MACE-MPA-0 (machine-learned potential) predicts that hcp Ir (P6₃/mmc, hexagonal) (ε_biax = +3% in the (112̄0) plane, all other strains zero) has an E_strained − E_unstrained of 61.74 meV atom⁻¹ and a mean in-plane stress σ_∥ (positive = tensile) of 20.94 GPa.
DFT (PBE) predicts that rocksalt SnSe (-1.5% uniaxial strain parallel to [001]) has an E_strained − E_unstrained of 2.510 meV atom⁻¹ and a uniaxial stress σ (positive in tension) of -1.988 GPa.
rigid-ion Morse (force field) gives ZnMgO₂ (R3̄m, rhombohedral) (+1% [112̄0] uniaxial strain, lateral dimensions fixed) an E_strained − E_unstrained of 0.917 meV atom⁻¹ and a uniaxial stress σ (positive in tension) of 3.124 GPa.
PET-OMat-S (machine-learned potential) predicts that SnSi₂Ge₃ (C222, orthorhombic) ((001)-plane biaxial strain: -2%) has an E_strained − E_unstrained of 7.027 meV atom⁻¹ and a mean in-plane stress σ_∥ (positive = tensile) of -2.346 GPa.